Formula & Symmetry & Theory & L* value & Color coordinate a* & Colour coordinate b* & CIELAB chroma C* \\
\hline
YNi2IrB & P4/mmm & r2SCAN & 77 & -1 & 5 & 5 \\
Sc$_8$As$_4$PS$_3$ & R$\bar{3}$m, rhombohedral & r2SCAN & 64 & -2 & -2 & 3 \\